Relaxed structures from a DFT study of CH3CH2I adsorbed on Mo(110) precovered with 1.8 CH2CHCHCH2 per nm²

They can include metastable forms and reference structures, such as a clean host or a free molecule. Learned potentials proposed many of the starting structures, and made any amorphous part.

A slab (C10H17IMo64), relaxed in rev-vdW-DF2 with the first 32 atoms held:
92
Lattice="10.9074 0 0 -3.6358 10.2836 0 0 0 25" pbc="T T F"
Mo 0 0 6
Mo 2.727 0 6
Mo 5.454 0 6
Mo 8.181 0 6
Mo -0.909 2.571 6
Mo 1.818 2.571 6
Mo 4.545 2.571 6
Mo 7.272 2.571 6
Mo -1.818 5.142 6
Mo 0.909 5.142 6
Mo 3.636 5.142 6
Mo 6.363 5.142 6
Mo -2.727 7.713 6
Mo 0 7.713 6
Mo 2.727 7.713 6
Mo 5.454 7.713 6
Mo 0.909 1.285 8.226
Mo 3.636 1.285 8.226
Mo 6.363 1.285 8.226
Mo 9.089 1.285 8.226
Mo 0 3.856 8.226
Mo 2.727 3.856 8.226
Mo 5.454 3.856 8.226
Mo 8.181 3.856 8.226
Mo -0.909 6.427 8.226
Mo 1.818 6.427 8.226
Mo 4.545 6.427 8.226
Mo 7.272 6.427 8.226
Mo -1.818 8.998 8.226
Mo 0.909 8.998 8.226
Mo 3.636 8.998 8.226
Mo 6.363 8.998 8.226
Mo 2.755 0.022 10.443
Mo 1.801 2.575 10.441
Mo 4.578 10.274 10.432
Mo -0.908 2.578 10.461
Mo 4.537 2.578 10.473
Mo 7.276 2.568 10.473
Mo 0.871 5.141 10.457
Mo 3.612 5.141 10.458
Mo 6.335 5.142 10.476
Mo -1.822 5.153 10.459
Mo -2.718 7.696 10.471
Mo 0.001 7.731 10.469
Mo 2.746 7.714 10.463
Mo 5.459 7.727 10.455
Mo -3.617 10.28 10.481
Mo 1.844 10.277 10.478
Mo 9.106 1.226 12.633
Mo 0.892 1.31 12.62
Mo 3.679 1.287 12.588
Mo 6.327 1.309 12.581
Mo 5.456 3.845 12.635
Mo 8.143 3.835 12.624
Mo 0.011 3.855 12.574
Mo 2.741 3.857 12.636
Mo 1.707 6.44 12.567
Mo 7.256 6.403 12.61
Mo 6.354 8.994 12.648
Mo 4.506 6.389 12.714
Mo -1.798 9.032 12.683
Mo 0.98 9.049 12.68
Mo 3.621 8.969 12.659
Mo -0.999 6.462 12.756
C 4.137 4.821 14.436
C 2.954 7.003 14.442
H 1.992 6.353 14.534
C 1.465 0.026 14.579
C 8.572 6.464 14.62
C 2.662 8.451 14.626
C -2.764 8.963 14.605
H 3.137 4.293 14.653
H 7.446 6.369 14.73
H 0.72 0.833 14.792
C -1.853 7.831 14.784
H 4.93 4.234 14.95
C 4.111 6.242 14.857
H 1.593 8.621 14.915
H 7.057 8.841 14.866
I 8.963 2.614 15.053
H 2.378 0.183 15.17
H -1.883 5.693 15.255
H 3.287 9.012 15.343
H -0.973 7.997 15.416
H 6.358 1.883 15.532
H 4.832 6.629 15.582
C 7.081 2.126 16.326
H 6.563 4.217 16.547
H 7.378 1.231 16.888
C 6.717 3.32 17.168
H 5.778 3.137 17.719
H 7.495 3.552 17.91

A slab (C10H17IMo64), relaxed in rev-vdW-DF2 with the first 32 atoms held:
92
Lattice="10.9074 0 0 -3.6358 10.2836 0 0 0 25" pbc="T T F"
Mo 0 0 6
Mo 2.727 0 6
Mo 5.454 0 6
Mo 8.181 0 6
Mo -0.909 2.571 6
Mo 1.818 2.571 6
Mo 4.545 2.571 6
Mo 7.272 2.571 6
Mo -1.818 5.142 6
Mo 0.909 5.142 6
Mo 3.636 5.142 6
Mo 6.363 5.142 6
Mo -2.727 7.713 6
Mo 0 7.713 6
Mo 2.727 7.713 6
Mo 5.454 7.713 6
Mo 0.909 1.285 8.226
Mo 3.636 1.285 8.226
Mo 6.363 1.285 8.226
Mo 9.089 1.285 8.226
Mo 0 3.856 8.226
Mo 2.727 3.856 8.226
Mo 5.454 3.856 8.226
Mo 8.181 3.856 8.226
Mo -0.909 6.427 8.226
Mo 1.818 6.427 8.226
Mo 4.545 6.427 8.226
Mo 7.272 6.427 8.226
Mo -1.818 8.998 8.226
Mo 0.909 8.998 8.226
Mo 3.636 8.998 8.226
Mo 6.363 8.998 8.226
Mo 5.452 0.012 10.445
Mo 2.729 7.743 10.421
Mo 5.448 7.687 10.421
Mo 1.825 2.594 10.456
Mo 4.51 2.582 10.482
Mo 7.274 2.575 10.488
Mo 9.982 2.563 10.463
Mo -1.805 5.137 10.458
Mo 0.921 5.124 10.47
Mo 6.379 5.124 10.467
Mo 3.647 5.158 10.484
Mo -0.001 7.722 10.497
Mo 8.181 7.696 10.47
Mo -3.61 10.276 10.461
Mo -0.899 10.278 10.459
Mo 4.56 10.271 10.472
Mo 0.934 1.268 12.547
Mo 3.667 1.271 12.578
Mo 6.373 1.262 12.589
Mo 9.075 1.271 12.65
Mo -0.02 3.837 12.616
Mo 4.609 6.412 12.556
Mo 7.332 6.404 12.575
Mo 0.873 9.015 12.629
Mo 3.639 9.035 12.58
Mo 8.226 3.798 12.686
Mo 5.415 3.877 12.678
Mo -0.906 6.426 12.652
Mo 1.832 6.45 12.674
Mo 6.346 8.984 12.669
Mo 2.669 3.883 12.761
Mo -1.855 9.023 12.771
C 1.333 0.032 14.592
C 1.332 3.875 14.609
C 0.883 6.368 14.605
C 1.462 7.72 14.577
C 5.031 8.87 14.559
C 6.119 9.863 14.611
H 0.986 1.105 14.672
H 0.206 3.776 14.725
C 1.807 5.246 14.774
H 0.697 8.519 14.775
H 4.038 9.346 14.758
C 7.497 9.373 14.755
H 9.519 0.636 14.9
H -0.2 6.23 14.866
I 6.801 4.297 15.073
H 5.158 7.944 15.14
H 5.904 1.175 15.162
H 2.358 7.884 15.188
H -1.432 10.202 15.249
H 1.789 3.11 15.251
H 2.694 5.418 15.395
H 7.65 8.49 15.387
C 5.947 1.426 16.246
H 8.033 2.116 16.307
H 4.945 1.778 16.534
C 7.01 2.435 16.541
H 6.142 0.471 16.769
H 6.945 2.925 17.52

A slab (C10H17IMo64), relaxed in rev-vdW-DF2 with the first 32 atoms held:
92
Lattice="10.9074 0 0 -3.6358 10.2836 0 0 0 25" pbc="T T F"
Mo 0 0 6
Mo 2.727 0 6
Mo 5.454 0 6
Mo 8.181 0 6
Mo -0.909 2.571 6
Mo 1.818 2.571 6
Mo 4.545 2.571 6
Mo 7.272 2.571 6
Mo -1.818 5.142 6
Mo 0.909 5.142 6
Mo 3.636 5.142 6
Mo 6.363 5.142 6
Mo -2.727 7.713 6
Mo 0 7.713 6
Mo 2.727 7.713 6
Mo 5.454 7.713 6
Mo 0.909 1.285 8.226
Mo 3.636 1.285 8.226
Mo 6.363 1.285 8.226
Mo 9.089 1.285 8.226
Mo 0 3.856 8.226
Mo 2.727 3.856 8.226
Mo 5.454 3.856 8.226
Mo 8.181 3.856 8.226
Mo -0.909 6.427 8.226
Mo 1.818 6.427 8.226
Mo 4.545 6.427 8.226
Mo 7.272 6.427 8.226
Mo -1.818 8.998 8.226
Mo 0.909 8.998 8.226
Mo 3.636 8.998 8.226
Mo 6.363 8.998 8.226
Mo 0.022 0.015 10.422
Mo 7.258 2.568 10.445
Mo 9.97 2.558 10.423
Mo 1.805 2.556 10.483
Mo 4.521 2.6 10.482
Mo 0.93 5.137 10.471
Mo 3.616 5.128 10.457
Mo 6.371 5.133 10.46
Mo 9.08 5.139 10.497
Mo -2.71 7.719 10.471
Mo 0.009 7.702 10.457
Mo 2.729 7.731 10.463
Mo 5.471 7.69 10.462
Mo -0.888 10.273 10.468
Mo 1.815 10.278 10.485
Mo 4.563 10.273 10.471
Mo 4.571 6.41 12.548
Mo 0.946 1.228 12.556
Mo 6.39 1.288 12.576
Mo 9.053 1.272 12.583
Mo 5.481 3.83 12.581
Mo 8.154 3.886 12.634
Mo 1.831 6.455 12.616
Mo -1.771 8.95 12.576
Mo 3.65 9.018 12.648
Mo 3.597 1.318 12.675
Mo -0.017 3.838 12.676
Mo -0.905 6.428 12.654
Mo 0.976 8.98 12.686
Mo 6.373 9.018 12.668
Mo 2.682 3.904 12.762
Mo 7.237 6.452 12.773
C 9.692 0.014 14.556
C -1.334 3.771 14.582
C -0.25 4.764 14.606
C 2.251 5.168 14.609
C 5.868 6.448 14.594
C 5.477 8.944 14.614
H 1.971 6.263 14.725
H 4.741 6.422 14.674
H 8.916 0.796 14.76
H 8.567 4.227 14.781
C 1.115 4.265 14.774
C 6.394 7.805 14.755
H -0.478 5.834 14.864
H 4.404 8.818 14.909
H 10.611 0.2 15.134
I 0.176 10.24 15.093
H 9.717 2.871 15.194
H 3.123 4.991 15.252
H 6.263 5.664 15.253
H 1.246 3.372 15.397
H 7.279 7.951 15.385
H 5.367 2.772 15.553
H 6.445 0.475 15.665
C 5.617 0.772 16.324
C 5.475 2.255 16.524
H 6.377 2.667 17.012
H 5.591 0.168 17.24
H 4.609 2.508 17.153

A slab (C10H17IMo64), relaxed in rev-vdW-DF2 with the first 32 atoms held:
92
Lattice="10.9074 0 0 -3.6358 10.2836 0 0 0 25" pbc="T T F"
Mo 0 0 6
Mo 2.727 0 6
Mo 5.454 0 6
Mo 8.181 0 6
Mo -0.909 2.571 6
Mo 1.818 2.571 6
Mo 4.545 2.571 6
Mo 7.272 2.571 6
Mo -1.818 5.142 6
Mo 0.909 5.142 6
Mo 3.636 5.142 6
Mo 6.363 5.142 6
Mo -2.727 7.713 6
Mo 0 7.713 6
Mo 2.727 7.713 6
Mo 5.454 7.713 6
Mo 0.909 1.285 8.226
Mo 3.636 1.285 8.226
Mo 6.363 1.285 8.226
Mo 9.089 1.285 8.226
Mo 0 3.856 8.226
Mo 2.727 3.856 8.226
Mo 5.454 3.856 8.226
Mo 8.181 3.856 8.226
Mo -0.909 6.427 8.226
Mo 1.818 6.427 8.226
Mo 4.545 6.427 8.226
Mo 7.272 6.427 8.226
Mo -1.818 8.998 8.226
Mo 0.909 8.998 8.226
Mo 3.636 8.998 8.226
Mo 6.363 8.998 8.226
Mo 7.27 2.547 10.441
Mo -1.805 5.148 10.447
Mo 3.63 5.127 10.441
Mo 0.001 7.72 10.44
Mo 4.53 10.264 10.442
Mo 0.003 0.007 10.481
Mo 2.72 0.003 10.489
Mo 1.828 2.555 10.46
Mo 4.543 2.581 10.455
Mo 9.989 2.566 10.466
Mo 6.361 5.143 10.491
Mo 0.928 5.159 10.454
Mo -2.726 7.71 10.462
Mo 2.723 7.693 10.484
Mo 5.46 7.731 10.454
Mo 1.821 10.273 10.492
Mo 0.095 3.845 12.535
Mo 6.413 1.312 12.575
Mo 9.116 1.336 12.619
Mo 2.798 3.844 12.643
Mo 5.5 3.807 12.586
Mo -0.941 6.42 12.644
Mo 1.744 6.449 12.599
Mo 7.256 6.408 12.623
Mo 6.378 8.914 12.643
Mo -1.886 8.986 12.602
Mo 0.934 8.968 12.647
Mo 0.873 1.232 12.719
Mo 3.58 1.323 12.665
Mo 8.212 3.891 12.724
Mo 4.522 6.375 12.707
Mo 3.696 9.029 12.723
C -1.114 3.294 14.432
C 3.039 5.607 14.384
H -0.169 3.969 14.51
C 8.56 5.445 14.459
C 10.12 1.85 14.583
H -1.353 5.993 14.659
H 2.063 6.148 14.662
C 4.042 7.821 14.66
C 5.032 8.886 14.655
H 2.976 4.578 14.822
C 4.222 6.384 14.846
H 6.093 8.528 14.78
H 0.295 1.713 14.863
C 8.626 4.022 14.868
H 2.993 8.159 14.851
H 7.77 6.013 14.993
I 0.148 10.226 15.071
H 9.53 1.276 15.317
H 4.84 9.76 15.286
H 6.417 0.613 15.462
H 7.919 3.61 15.591
H 4.924 5.982 15.582
H 5.198 2.796 15.774
C 5.639 0.733 16.233
C 5.393 2.157 16.654
H 5.771 0.015 17.052
H 6.28 2.565 17.172
H 4.54 2.244 17.345
